B4N3P [Amm2], neutral B vacancy (next to 2 N), 64-atom cell by GGA-PBEsol (remark: doubtful) => net spin magnetization integrated over the cell 0.131 μ_B, largest local magnetic moment (spin contribution) 0.007 μ_B
tetragonal Cd₈PS₅Te₂ [P4̄2m], two widely spaced dopants by GGA-PBEsol (remark: doubtful) => net spin magnetization integrated over the cell 0.456 μ_B, largest local magnetic moment (spin contribution) 0.088 μ_B
triclinic MoSCl₃ [P1̄], point defect P(S), 1 in every 8 substituted by r2SCAN+rVV10 => net spin magnetization integrated over the cell 7 μ_B, largest local magnetic moment (spin contribution) 0.761 μ_B
tetragonal WO₃ [P4̄2₁m], point defect Au(W), 1 in every 8 substituted by GGA-PBEsol (remark: doubtful: the moment doesn't fit the electron count, so bands are partly filled on this k-mesh) => net spin magnetization integrated over the cell 0.778 μ_B, largest local magnetic moment (spin contribution) 0.069 μ_B
monoclinic Sn₂GeSi₃N₈ [C2/m], point defect Al(Si) (6-fold site), 1 in every 6 substituted by GGA-PBEsol (remark: doubtful: the moment doesn't fit the electron count, so bands are partly filled on this k-mesh) => net spin magnetization integrated over the cell 0.636 μ_B, largest local magnetic moment (spin contribution) 0.089 μ_B
rhombohedral MgNi₂AsO₆ [R3], point defect Si(As), 1 in every 4 substituted by HSE => net spin magnetization integrated over the cell 11 μ_B, largest local magnetic moment (spin contribution) 1.715 μ_B
orthorhombic CaTiO₃ [Imma], point defect N(O) (4-fold site), 1 in every 24 substituted by r²SCAN => net spin magnetization integrated over the cell 1 μ_B, largest local magnetic moment (spin contribution) 0.646 μ_B
SeO2 [Pmc21], Bi substituting for Se (site 2 of 2), 1 in 8 by rVV10 => net spin magnetization integrated over the cell 1 μ_B, largest local magnetic moment (spin contribution) 0.585 μ_B